Crystal  Symmetry  Theory  Absorption threshold for vertical transitions at α = 1 μm⁻¹ [eV]  Calculated blueshift of the absorption onset from the bandgap [eV]  Absorption threshold for vertical transitions at α = 10 μm⁻¹ [eV]  Direct-transition absorption coefficient α(589 nm) [per μm]  Ideal solar cell efficiency η (thickness L = 0.5 μm, direct absorption) [%]
orthorhombic rubidium indium molybdate  Pnma  r²SCAN shifted to the HSE06 gap  5.44  0.06  5.70  0.00  0.0
tetragonal K4SiSe4  P42/nmc  r²SCAN+rVV10 shifted to the HSE06 gap  3.75  0.50  4.22  0.00  0.7
perovskite RhScO3  -  r²SCAN shifted to the HSE06 gap  3.03  0.15  3.39  0.00  4.5
monoclinic NpK3O4  P2/c  r²SCAN shifted to the HSE06 gap  3.18  0.04  3.61  0.00  2.6
Tl3TeCl7  Cm  r²SCAN+rVV10 shifted to the HSE06 gap  3.09  0.13  3.19  0.00  3.5
orthorhombic AlZn2O2N  Cmc21  r²SCAN shifted to the HSE06 gap  3.36  0.05  4.19  0.00  1.9
orthorhombic PbCs2O3  Cmcm  r²SCAN shifted to the HSE06 gap  2.98  0.11  3.49  0.00  4.7
orthorhombic Ca2TlNaO4  Imma  r²SCAN shifted to the HSE06 gap  3.01  0.42  3.67  0.00  3.7
La2O3  R-3c  r²SCAN shifted to the HSE06 gap  5.50  0.35  5.94  0.00  0.0
Ba2Ce(CO3)3F  P21/m  r²SCAN+U shifted to the HSE06 gap  6.71  1.96  8.45  0.00  0.0
orthorhombic gallium tantalate  Pbcn  r²SCAN shifted to the HSE06 gap  5.11  0.45  5.36  0.00  0.0
tetragonal Co2NiF6  P42/mnm  r²SCAN+U shifted to the HSE06 gap  5.49  0.38  6.49  0.00  0.0
rhombohedral CoPb2TeO6  R-3  r²SCAN+U shifted to the HSE06 gap  4.06  0.70  4.37  0.00  0.1
monoclinic ordered Ba0.25Sr0.75ZrO3  Pm  r²SCAN shifted to the HSE06 gap  5.35  0.23  5.70  0.00  0.0
orthorhombic PaBr3Cl  Cmcm  r²SCAN+rVV10 shifted to the HSE06 gap  3.44  0.50  5.59  0.00  1.0
triclinic C17H18O3  P-1  r²SCAN+rVV10 shifted to the HSE06 gap  3.62  0.17  4.38  0.00  0.7